* PdPtSi (P6$_{3}$mc): PET-OMat-S (machine-learned potential) formation energy from the elements -0.68 eV per atom
* BaGa3Si (I4mm): PET-MAD-S 1.6 (machine-learned potential) G$_{VRH}$ 26.91 GPa, polycrystalline Young's modulus (Hill) 68.96 GPa, elastic constant C$_{11}$ 71.18 GPa, elastic constant C$_{12}$ 52.67 GPa, elastic constant C$_{13}$ 33.69 GPa, elastic constant C$_{33}$ 90.73 GPa